First-principles data

Formula	Space group	Case	Theory	Result
RuPdZnAl	F-43m	-	r²SCAN	reflectance (450 nm) 48 %; reflectance (550 nm) 51 %; reflectance (633 nm) 49 %; reflectance (650 nm) 50 %
Ag3Au5	Cmmm, no. 65	-	r²SCAN	electrons per atom (filled shells, Ag 4d) 9.9; band centre from the Fermi level (filled shells, Ag 4d) -4.60 eV; electrons per atom (filled shells, Au 5d) 9.8; band centre from the Fermi level (filled shells, Au 5d) -4.31 eV
Sc(NH3)(NH2)F2	P21/c, no. 14	-	r²SCAN+rVV10	formation energy -1.55 eV/atom
Mg4Rh2PdAg	R-3m, no. 166	-	r²SCAN	formation energy -0.50 eV/atom
Cu2AuZn3	Cmmm, no. 65	-	r²SCAN	elastic constant (C44) 72.9 GPa; elastic constant (C55) 76.8 GPa; elastic constant (C66) 44.9 GPa
ZnBeS2	R3m, no. 160	-	r²SCAN	quadrupole coupling size (Be) 0.108 MHz; highest NQR line (Be) 0.054 MHz
Ba2CuAl4Si3	P-4m2, no. 115	-	r²SCAN	interband ε2 (3 eV) 16; interband ε2 (5 eV) 7.3
Na2InCrS4	P2/m	-	r²SCAN	volume 19.5 Å³/atom
Sr4CoSbO8	Cmmm, no. 65	121Sb nuclear gamma resonance (NGR) spectrum	r²SCAN	isomer shift against InSb (Sb) 8.16 mm/s; quadrupole coupling (Sb) -0.24 mm/s; field gradient Vzz (Sb) 0.54 ×10²¹ V/m²; field gradient's asymmetry (Sb) 0.36
Mn2Fe5Si8O24	Pnnm, no. 58	-	r²SCAN+U	formation energy -2.57 eV/atom
MgFeAlO4	P4122	-	r²SCAN+U shifted to the HSE06 gap	refractive index at long wavelengths 1.87; electronic permittivity 3.50; refractive index at 589 nm 1.91; birefringence at long wavelengths 0.008; birefringence at 589 nm 0.010; Abbe number 26
CeMnAl2	Cmcm, no. 63	-	r²SCAN	electrons per atom (filled shells, Ce 5d) 2.7; band centre from the Fermi level (filled shells, Ce 5d) -2.83 eV; electrons per atom (filled shells, Ce 4f) 1.2; band centre from the Fermi level (filled shells, Ce 4f) -1.24 eV; electrons per atom (filled shells, Mn 3d) 6.0; band centre from the Fermi level (filled shells, Mn 3d) -1.96 eV
Sr2Ir4InGe3	P-4m2, no. 115	-	r²SCAN	permittivity at 633 nm (ε1) -2.1; permittivity at 633 nm (ε2) 18
SrMgRhZn2	P4/mmm	-	r²SCAN	volume 22.9 Å³/atom
Cu3RhF9	Cc, no. 9	-	r²SCAN shifted to the HSE06 gap	refractive index at 589 nm (along b) 1.69; refractive index at 589 nm (at 21° from a) 1.77; refractive index at 589 nm (at 59° from c) 1.82
Mg4MnO5	C2/m, no. 12	-	r²SCAN+U	elastic constant (C11) 345 GPa; elastic constant (C12) 66.5 GPa; elastic constant (C13) 86.4 GPa; elastic constant (C22) 327 GPa; elastic constant (C23) 94.2 GPa; elastic constant (C33) 314 GPa